{"compound": "orthorhombic PdSe2 (001) on top of monoclinic SrAl4O7 (100)", "method": "r2SCAN+rVV10 with HSE06 band edges", "VBM of PdSe2 relative to SrAl4O7 [eV]": 1.40}
{"compound": "F-43m InAs(110) on R3m GeTe(11-20), fit 2", "method": "r2SCAN+rVV10 with HSE06 band edges", "VBM of InAs relative to GeTe [eV]": -0.601, "CBM of InAs relative to GeTe [eV]": -1.02}
{"compound": "tetragonal CuAlS2 (110) on top of cubic SrZrO3 (110)", "method": "r2SCAN+rVV10 with HSE06 band edges", "VBM of CuAlS2 relative to SrZrO3 [eV]": 1.77, "CBM of CuAlS2 relative to SrZrO3 [eV]": 0.0526}
{"compound": "trigonal SrMg2As2 (10-11) on top of trigonal SrZn2As2 (10-11)", "method": "r2SCAN+rVV10 with HSE06 band edges", "VBM of SrMg2As2 relative to SrZn2As2 [eV]": -0.586, "CBM of SrMg2As2 relative to SrZn2As2 [eV]": 0.185}
{"compound": "P4/nmm CaHBr(001) on F-43m CdS(100)", "method": "r2SCAN+rVV10 with HSE06 band edges", "VBM of CaHBr relative to CdS [eV]": -1.53, "CBM of CaHBr relative to CdS [eV]": 1.51}
{"compound": "P-3m1 La2O3(0001) on P42/mnm MgSb2O6(001)", "method": "r2SCAN+rVV10 with HSE06 band edges", "VBM of La2O3 relative to MgSb2O6 [eV]": 0.460, "CBM of La2O3 relative to MgSb2O6 [eV]": 2.46}
{"compound": "P42/nmc ZrO2(001) on Fd-3m Ca2Ta2O7(100)", "method": "r2SCAN+rVV10 with HSE06 band edges", "VBM of ZrO2 relative to Ca2Ta2O7 [eV]": -3.23, "CBM of ZrO2 relative to Ca2Ta2O7 [eV]": -1.25}
{"compound": "P21/c LaTaO4(100) on F-43m AlAs(110)", "method": "r2SCAN+rVV10 with HSE06 band edges", "VBM of LaTaO4 relative to AlAs [eV]": -3.78, "CBM of LaTaO4 relative to AlAs [eV]": -0.764}
{"compound": "Fm-3m Mg2Si(110) on F-43m ScAuSn(110)", "method": "r2SCAN+rVV10 with HSE06 band edges", "VBM of Mg2Si relative to ScAuSn [eV]": -0.807, "CBM of Mg2Si relative to ScAuSn [eV]": -0.425}
{"compound": "Fm-3m Mg2Si(110) on P-43m Cu3TaSe4(110)", "method": "r2SCAN+rVV10 with HSE06 band edges", "VBM of Mg2Si relative to Cu3TaSe4 [eV]": 1.26, "CBM of Mg2Si relative to Cu3TaSe4 [eV]": -0.595}
{"compound": "monoclinic Nb2O5 (001) on top of orthorhombic AlGaN2 (010) [wurtzite (10-10)], coincidence cell 2", "method": "r2SCAN+rVV10 with HSE06 band edges", "VBM of Nb2O5 relative to AlGaN2 [eV]": -1.31, "CBM of Nb2O5 relative to AlGaN2 [eV]": -1.59}
{"compound": "P63/mmc BN(0001) on P212121 BaSiO3(001)", "method": "r2SCAN+rVV10 with HSE06 band edges", "VBM of BN relative to BaSiO3 [eV]": 1.09, "CBM of BN relative to BaSiO3 [eV]": 0.147}
{"compound": "P21/m PbTi3O7(100) on Cmcm Ta3N5(001)", "method": "r2SCAN+rVV10 with HSE06 band edges", "VBM of PbTi3O7 relative to Ta3N5 [eV]": -1.85, "CBM of PbTi3O7 relative to Ta3N5 [eV]": -0.797}
{"compound": "cubic ZnS (110) on top of tetragonal Si3Ge (112) [diamond structure (110)]", "method": "r2SCAN+rVV10 with HSE06 band edges", "VBM of ZnS relative to Si3Ge [eV]": -1.89, "CBM of ZnS relative to Si3Ge [eV]": 0.692}
{"compound": "ferroelectric orthorhombic ZrO2 (100) on top of triclinic Ca2V2O7 (101)", "method": "r2SCAN+rVV10 with HSE06 band edges", "VBM of ZrO2 relative to Ca2V2O7 [eV]": 0.563, "CBM of ZrO2 relative to Ca2V2O7 [eV]": 1.55}
{"compound": "monoclinic Ba3P14 (010) on top of tetragonal CaO2 (001)", "method": "r2SCAN+rVV10 with HSE06 band edges", "VBM of Ba3P14 relative to CaO2 [eV]": 1.73, "CBM of Ba3P14 relative to CaO2 [eV]": -0.950}
{"compound": "orthorhombic SrCaSn (100) on top of 4H SiC (11-20)", "method": "r2SCAN+rVV10 with HSE06 band edges", "VBM of SrCaSn relative to SiC [eV]": 1.74, "CBM of SrCaSn relative to SiC [eV]": -0.782}
{"compound": "rhombohedral Bi2Se3 (0001) on top of monoclinic Sc2Si2O7 (010)", "method": "r2SCAN+rVV10 with HSE06 band edges", "VBM of Bi2Se3 relative to Sc2Si2O7 [eV]": 1.38, "CBM of Bi2Se3 relative to Sc2Si2O7 [eV]": -4.79}
{"compound": "cubic Sc4C3 (100) on top of cubic BaSe (100)", "method": "r2SCAN+rVV10 with HSE06 band edges", "VBM of Sc4C3 relative to BaSe [eV]": 2.29, "CBM of Sc4C3 relative to BaSe [eV]": 0.592}
{"compound": "monoclinic Zn3Mo2O9 (001) on top of pyrochlore Ca2Ta2O7 (100)", "method": "r2SCAN+rVV10 with HSE06 band edges", "VBM of Zn3Mo2O9 relative to Ca2Ta2O7 [eV]": -0.649, "CBM of Zn3Mo2O9 relative to Ca2Ta2O7 [eV]": 0.0439}
{"compound": "InSe (0001) (P6_3/mmc) on top of cubic TlBr (110)", "method": "r2SCAN+rVV10 with HSE06 band edges", "VBM of InSe relative to TlBr [eV]": 0.168, "CBM of InSe relative to TlBr [eV]": -0.561}
{"compound": "monoclinic Ba2ZnO3 (010) on top of cubic BaSnO3 (110), coincidence cell 2", "method": "r2SCAN+rVV10 with HSE06 band edges", "VBM of Ba2ZnO3 relative to BaSnO3 [eV]": 2.13, "CBM of Ba2ZnO3 relative to BaSnO3 [eV]": 4.01}
{"compound": "cubic CuBr (110) on top of cubic InP (100), coincidence cell 2", "method": "r2SCAN+rVV10 with HSE06 band edges", "VBM of CuBr relative to InP [eV]": 0.714, "CBM of CuBr relative to InP [eV]": 1.52}
{"compound": "R-3m NaLuS2(0001) on P42/mnm TiO2(110)", "method": "r2SCAN+rVV10 with HSE06 band edges", "VBM of NaLuS2 relative to TiO2 [eV]": 2.60, "CBM of NaLuS2 relative to TiO2 [eV]": 2.47}
{"compound": "monoclinic HfO2 (11-1) on top of cubic InSb (100)", "method": "r2SCAN+rVV10 with HSE06 band edges", "VBM of HfO2 relative to InSb [eV]": -4.18, "CBM of HfO2 relative to InSb [eV]": 1.39}
{"compound": "P4/nmm AgLaOS(102) on F-43m CdS(110)", "method": "r2SCAN+rVV10 with HSE06 band edges", "VBM of AgLaOS relative to CdS [eV]": 0.459, "CBM of AgLaOS relative to CdS [eV]": 0.743}
{"compound": "tetragonal PtS (101) on top of cubic SrO (100)", "method": "r2SCAN+rVV10 with HSE06 band edges", "VBM of PtS relative to SrO [eV]": 1.46, "CBM of PtS relative to SrO [eV]": -1.75}
{"compound": "pyrochlore Gd2Ti2O7 (100) on top of tetragonal Ba3SiO5 (001)", "method": "r2SCAN+rVV10 with HSE06 band edges", "remark": "4f levels left out", "VBM of Gd2Ti2O7 relative to Ba3SiO5 [eV]": -1.80, "CBM of Gd2Ti2O7 relative to Ba3SiO5 [eV]": -2.25}
{"compound": "orthorhombic KO (010) on top of cubic CaSe (100)", "method": "r2SCAN+rVV10 with HSE06 band edges", "VBM of KO relative to CaSe [eV]": -1.44, "CBM of KO relative to CaSe [eV]": -0.0470}
{"compound": "Fm-3m Cs2PtCl6(111) on P63/mmc MoTe2(0001)", "method": "r2SCAN+rVV10 with HSE06 band edges", "VBM of Cs2PtCl6 relative to MoTe2 [eV]": -2.32, "CBM of Cs2PtCl6 relative to MoTe2 [eV]": -0.375}
{"compound": "orthorhombic SiS2 (010) on top of orthorhombic GeF2 (100)", "method": "r2SCAN+rVV10 with HSE06 band edges", "VBM of SiS2 relative to GeF2 [eV]": 0.141, "CBM of SiS2 relative to GeF2 [eV]": -1.12}
{"compound": "monoclinic HfSe3 (001) on top of α-SrTa2O6 (100)", "method": "r2SCAN+rVV10 with HSE06 band edges", "VBM of HfSe3 relative to SrTa2O6 [eV]": 2.08, "CBM of HfSe3 relative to SrTa2O6 [eV]": -1.89}